1. aniline adsorbed on hydroxylated monoclinic HfO2(001), with 7.6 bridging OH per nm², coverage 0.95 per nm², intact: r2SCAN+rVV10 (remark: not checked against measurements) adsorption energy (negative if bound) -1.29 eV
2. 1,3-diisopropyltriazene adsorbed on hydroxylated α-Al2O3(0001), with 15.3 bridging OH per nm², coverage 0.73 per nm², intact: HSE06-D3//r2SCAN+rVV10 (remark: not checked against measurements) adsorption energy (negative if bound) -1.20 eV
3. MoOCl4(ads) on dehydrated amorphous SiO2, 1.4 free OH per 100 Å², strained Si exposed, coverage 0.69 per nm², intact: RPA+rSE@PBEsol//r2SCAN+rVV10 (remark: not checked against measurements; one small patch, and a learned potential made the glass; the surface is metastable, as it has a lower form; at best metastable, as a reacted form is lower in r2SCAN+rVV10) adsorption energy (negative if bound) -1.01 eV
4. CH3C(CH3)C(CH3)CH3* on Ru(0001): optB88-vdW//rev-vdW-DF2 (remark: the same calculation in rev-vdW-DF2 missed its lab check) adsorption energy E_ads (negative = bound) -1.15 eV, E_f (vs. CH4(g), H2(g)) 3.31 eV
5. HNMe2 adsorbed on bare Ge(100), with buckled dimers (p(2×2)), coverage 0.78 per nm², intact: rev-vdW-DF2//r2SCAN+rVV10 (remark: the same calculation in r2SCAN+rVV10 missed its lab check) adsorption energy (negative if bound) -1.35 eV
6. CF4 adsorbed on Si(100)-(2×1), with one H on each dimer atom, coverage 0.85 per nm², intact: RPBE-D3//r2SCAN+rVV10 (remark: not checked against measurements) adsorption energy (negative if bound) -0.09 eV
7. AlCl3 on bare, buckled-dimer Si0.5Ge0.5(100) with p(2×2) periodicity, coverage 0.82 per nm², intact: RPA@PBEsol//r2SCAN+rVV10 (remark: not checked against measurements; one random arrangement of the alloy; counts from the monomer, though the vapour can be largely dimers) adsorption energy (negative if bound) -1.85 eV
8. CH3OH adsorbed on Mo(110) precovered with 2.7 CH2CHCH2 per nm², 1.12 nm² cell: r2SCAN+rVV10//rev-vdW-DF2 (remark: the same calculation in rev-vdW-DF2 missed its lab check on clean surfaces) adsorption energy E_ads (negative = bound) -0.76 eV, shift in adsorption energy vs. the clean surface (positive if weaker) 0.21 eV
9. surface-bound AlH2I on aluminum-terminated Al3Ta(110): rev-vdW-DF2 (remark: this method missed its lab check) adsorption energy E_ads (negative = bound) -2.28 eV, formation energy (reference species: Al(s), HI(g), H2(g)) -2.34 eV
10. ZnF2* on Ir(111): optB88-vdW//rev-vdW-DF2 (remark: the same calculation in rev-vdW-DF2 missed its lab check) adsorption energy E_ads (negative = bound) -1.39 eV, formation energy (reference species: Zn(s), HF(g), H2(g)) -1.08 eV
11. MeOH adsorbed on fluorinated rutile TiO2(110), with 5.2 terminal F and 5.2 bridging F per nm², coverage 0.87 per nm², intact: HSE06-D3//r2SCAN+rVV10 (remark: not checked against measurements; depends on the slab's thickness; the surface is metastable, as it has a lower form) adsorption energy (negative if bound) -0.48 eV
12. CO adsorbed on TiN(111), with a full layer of NH in the places of the next N, coverage 1.08 per nm², intact: RPA@PBEsol//r2SCAN+rVV10 (remark: not checked against measurements; an idealized termination; a bond of the surface opens) adsorption energy (negative if bound) -0.22 eV